Task: estimate the r²SCAN result for As1 B2 P1 (I-42d) (uniaxially strained by -1.5% along [110]).
Answer: static relative permittivity 9

Task: estimate the RS-DDH result for Na2PtSe2 (sodium platinum selenide) (Cmc2_1).
Answer: calculated E_gap 1.9 eV

Q: What does TM give for Sc2GaAlN4 (P2/m)?
A: The directionally averaged hole effective mass (harmonic mean) is 0.555 m_0.

Task: estimate the optB88-vdW result for ordered Hf0.5Ti0.5SeTe (P2/m).
Answer: bulk modulus 31 GPa

Task: estimate the r²SCAN result for NbPd2 intermetallic (Immm) (-3% (100) biaxial strain).
Answer: d_max from Nb to its first coordination shell 2.942 Å and ε⊥ (normal to the (100) plane) 4.056 %

Q: What does WC give for ordered Rb2S0.5Se0.5 (P4/mmm) (+0.5% (001) biaxial strain)?
A: The lowest zone-center optical phonon frequency (negative if imaginary) is 46.74 cm⁻¹.

Task: estimate the GGA-PBEsol result for NbVO5 (niobium vanadium oxide) (Ama2).
Answer: calculated lowest direct bandgap 2.077 eV

Q: What does GGA-PBEsol give for ordered Rb0.8K0.2H (R-3m) (-1% (0001) biaxial strain)?
A: The static relative permittivity is 8.

Q: What does SevenNet-0 (machine-learned potential) give for MgPb3Ga4O10 (P1) (remark: without LO-TO splitting)?
A: The highest phonon wavenumber at q = 0 (without LO–TO splitting) is 650 cm⁻¹.

Task: estimate the r²SCAN result for CsKAg2ZrS4 (P2) (-1.2% biaxial strain in the (010) plane).
Answer: a-axis length 6.056 Å, b-axis length 6.135 Å, length of lattice vector c 7.239 Å, mass density 4.022 g/cm³, avg. NN distance rNN 2.685 Å and d_min(S–first shell) 2.418 Å

Q: What does r²SCAN give for Mg1 Pb3 Se2 Te2 (R3m) (cell parameters taken from Pb3CdSe2Te2)?
A: The lowest zone-center optical phonon frequency (negative if imaginary) is 34.02 cm⁻¹.

Task: estimate the r²SCAN result for Cs2CuAuO4 (cesium copper gold oxide) (Amm2) (remark: doubtful).
Answer: electron effective mass 2.30 m_0

Task: estimate the GGA-PBEsol result for MgLaNi2Sb2 (P-3m1) (remark: without LO-TO splitting).
Answer: highest phonon wavenumber at q = 0 (without LO–TO splitting) 257 cm⁻¹

Task: estimate the evGW@r²SCAN result for Br1 I2 K1 (P6_3/mmc).
Answer: calculated E_gap 4.7 eV

Q: What does GGA-PBEsol give for Ta6AlSn intermetallic (Pm-3)?
A: The atomic volume is 18 A^3/atom.

Q: What does r²SCAN give for As1 Br2 Cd3 Cl1 (Pm) (remark: without LO-TO splitting)?
A: The highest phonon wavenumber at q = 0 (without LO–TO splitting) is 247 cm⁻¹.

Q: What does GW (G₀W₀@r²SCAN) give for As2 Mg1 O6 (P-31m)?
A: The calculated lowest direct bandgap is 6.214 eV.

Q: What does OFR2 give for ZrVCu2Ge4 (zirconium vanadium copper germanide) (P4mm) (cell parameters taken from NbVCu2Ge4)?
A: The calculated E_gap is 0.0 eV.

Q: What does r²SCAN+D3(BJ)-ATM give for Ag2SeI4 (I4/m) (on the lattice of Ag2TeI4) (remark: without LO-TO splitting)?
A: The highest phonon wavenumber at q = 0 (without LO–TO splitting) is 139 cm⁻¹.

Q: What does AM05 give for CaLaRuCu intermetallic (Amm2)?
A: The E_form is 0.0 eV/atom.

Task: estimate the DD-RSH-CAM result for Sr2IrH5 (strontium iridium hydride) (I4mm) (uniaxially strained by +2.4% along [001]).
Answer: calculated lowest direct bandgap 1.691 eV

Task: estimate the rMGGAC result for Al1 B2 Ga1 In1 N5 (Cm).
Answer: directionally averaged hole effective mass (harmonic mean) 0.986 m_0

Task: estimate the PET-OMat-S (machine-learned potential) result for Ti3Cu2Al (P4/mmm) (remark: without LO-TO splitting).
Answer: highest phonon wavenumber at q = 0 (without LO–TO splitting) 314 cm⁻¹

Q: What does HSE give for ZnSc2SSe3 (P1)?
A: The E_form is -1.4 eV/atom.